When melilite-type Be2O7SiY2 is calculated with LDA, the magnetization M is 0.00 μ_B/atom.
We ran r²SCAN on tetragonal Au2B2Ir3 (P-4m2, tetragonal) and found that its crystal density is 17.89 g/cm3, its energy above the convex hull of competing phases is 65 meV/atom, its E_coh is 5.88 eV atom⁻¹ and its electronic DOS g(EF) is 0.37 per eV per atom.
We ran r²SCAN on a tetragonal CaHf3Pd2(001) slab (P4/mmm, tetragonal) and found that its surface energy is 0.95 J/m^2.
When Y2UO6 (P-3m1) is calculated with PET-OMat, on slabs that it relaxed and DFT didn't, the area-weighted surface energy ⟨γ⟩ from the Wulff construction (MLIP-relaxed slabs, no DFT relaxation) is 0.70 J/m^2, the fraction of the equilibrium crystal shape covered by its dominant {hkl} family, from slabs relaxed only with a machine-learning potential is 88 %, the equilibrium morphology flatness (slabs optimized with a machine-learning force field alone) is 1, the elongation of the equilibrium crystal shape from slabs relaxed only with a machine-learning interatomic potential is 1.4 and the sphericity of the equilibrium crystal shape (MLIP-only slab relaxation) is 0.82.